First-principles data

According to r2SCAN+rVV10//rev-vdW-DF2, CHOH adsorbed on Ru(10-15) precovered with 0.6 cymene per nm² (1.69 nm² cell, cymene: p-cymene) (remark: the same calculation in rev-vdW-DF2 missed its lab check on clean surfaces; the search may have missed a lower arrangement of the layer; the clean surface's cell may differ in width) has a change in adsorption energy from the clean surface (positive if weaker) of -0.01 eV. At the rev-vdW-DF2 level, solid Ti(C17H29)(C7H7) (C17H29 has SMILES CC(C)(C)c1cc(C(C)(C)C)[c-](C(C)(C)C)c1, C7H7 has SMILES C1=CC=C[CH-]C=C1) (molecular crystal, space group P21/c, 4 formula units per primitive cell, hypothetical packing copied from the Zr analogue) shows a mean Ti-C bond length of 2.283 Å, a shortest intermolecular H-H contact of 1.99 Å, a shortest intermolecular C-C contact of 3.32 Å and a shortest intermolecular C-H contact of 2.82 Å. According to HSE06, H interstitial in amorphous In-Ga-O (In:Ga = 1:1) (N = 180 atoms, sample 5, EF − E_CBM = 0, with respect to ½H2) (remark: a learned potential made the glass; the activation energy is too high, to judge by measurements) has a lowest formation energy plus long-range migration barrier (charge +1) of 0.23 eV. At the r2SCAN on HSE06 geometries level, substitutional Ta on the Al site in alpha-Al2O3 (R-3c, No. 167) (charge 0, spin 1, about C3 symmetry, nucleus: Al with 6 O at 1.84 to 1.98 Å, 3.57 Å from the atom with the most spin, mean of 3 alike) (remark: the sign means little, as η is near 1) shows a quadrupole coupling eQVzz/h of ²⁷Al of 2.27 MHz. At the r2SCAN+rVV10 on r2SCAN geometries level, the recoil ejection of O from the surface of fluorinated bixbyite In2O3(111), with 10.1 F per nm² (O knocked outward at 0° to the surface normal, starting 1.27 Å below the highest atom, 3 O-In bonds to the substrate, 1.78 nm² supercell at 0 K) (remark: not checked against measurements) shows a frozen-atom removal energy (to take neutral O far away with every atom frozen) of 6.57 eV. According to RPBE ΔSCF on r2SCAN+rVV10 geometries, a Cl atom (in Cl3MoO; bonded to Mo, and to Pt of the surface; one of 2 alike) of the adsorbed product of the step MoOCl4 → MoOCl3* + Cl* on clean Pt(111) (adsorbed at a surface density of 0.94 × 10¹⁴ per cm²) (remark: not checked against measurements; the program warned about the relaxation's electronic state; the product may have lower forms) has a core-level Cl 2p3/2 binding-energy shift (relative to Cl bonded to Mo in gaseous MoOCl4, after adding the adsorbate-free surface's work function) of -1.99 eV. At the r2SCAN level, Ga diffusion along the coincident-site Ru(0001)/TiN(111) heterointerface (Ti-terminated TiN) (coincidence-site match of 16:13 surface cells, θ = 13.9°, TiN strain 0.3%, 0.3%) (remark: this method missed its lab check; an idealized interface) shows a migration barrier of the pair of substitutional Ga and a vacancy on Ru sites (along [2-1-10]) of 2.12 eV and a migration barrier of the pair of substitutional Ga and a vacancy on Ru sites (along [01-10]) of 2.12 eV. At the RPBE//r2SCAN+rVV10 level, the etch step (*N)2SiF2 + HF(g) + H2O(g) → (*N)SiF3 + *NH + H2O(g) (HF breaking the Si-N back bond, with H2O as the proton's relay; once the site has reacted with 1 HF; the site also has a dative bond to *NH2) on β-Si3N4(0001) with 6.0 OH and 6.0 NH per nm² (1.50 nm² cell) (remark: r2SCAN+rVV10 missed its lab check on barriers; a lower path may exist; the saddle may be that of another motion; the surface is metastable, as it has a lower form) shows an activation barrier (from the adsorbed state) of 1.79 eV, a transition-state energy (relative to the separated reactants) of 0.91 eV, a reverse barrier (from the adsorbed products) of 0.99 eV and an overall barrier (largest rise from any state to a later one, desorption included) of 1.79 eV.